Simulation summary

formula, symmetry, system, functional, remark, result
Zn4InAlO7, "P63/mmc, no. 194", "ε_[1-100] = -2.4%, uniaxial", r²SCAN, -, hole eff. mass (directional harmonic avg.) 1.350 m_0; energy relative to the unstrained structure 3.148 meV atom⁻¹; uniaxial stress (tension positive) -3.541 GPa
Ru3Co2NiAl2, "P4/mmm, no. 123", -, PBEsol+DMFT, -, largest paramagnetic-state d-shell local moment at long times 0.641 Bohr magnetons; maximum equal-time d-shell moment 1.605 Bohr magnetons; quasiparticle mass renormalization 1.798
Cu5PdNi2, "I4/mmm, no. 139", -, WC, doubtful: it includes the strain energy of another functional's geometry, E_f -0.01 eV atom⁻¹
TiMo7, "Cmmm, no. 65", "(100) biaxial strain, ε = -3%", GGA-PBEsol, -, "density of states within about 0.2 eV of the Fermi energy 0.687 states/eV per atom; energy relative to the unstrained structure 43.91 meV atom⁻¹; average in-plane normal stress (+ tensile, − compressive) -15.24 GPa"
VPd4Au3, "Fmmm, no. 69", "(001) biaxial strain, ε = -1%", GGA-PBEsol, -, "density of states within about 0.4 eV of the Fermi energy 0.779 states/eV per atom; highest spin moment of any atom 1.296 Bohr magnetons; average in-plane normal stress (+ tensile, − compressive) -1.913 GPa"
C4H4O2, P-1, at 4 GPa, LDA, doubtful, me* 2.56 m_0
Nb8Ru3Zn, "P4/mmm, no. 123", -, r²SCAN, -, density of states within about 0.4 eV of the Fermi energy 0.798 states/eV per atom; shear modulus (VRH average) 51.59 GPa; isotropic Young's modulus in the Voigt–Reuss–Hill (VRH) scheme 142.9 GPa; elastic tensor component C11 269.9 GPa; elastic tensor component C12 227.3 GPa; elastic tensor component C13 145.6 GPa
Ce2Cu2AlGa5, "Amm2, no. 38", -, PET-OMat-S (machine-learned potential), -, V/N 18.8 A^3/atom
HfWTi2Si4, "Pmm2, no. 25", at 12 gigapascals, HSE06, -, V/N 14.4 A^3/atom
Hf2SnSe6, C2/m, on the lattice of Hf2TiSe6, HSE06, -, calculated Eg 0.82 eV
La3NbO7, Pnma, -2.4% biaxial strain in the (100) plane, r²SCAN, without LO-TO splitting, maximum zone-center phonon frequency (no LO-TO splitting) 805 cm⁻¹
Ta2MoO8, Cmm2, +4.5% shear strain between [010] and [001], SCAN, -, shear stress 2.356 GPa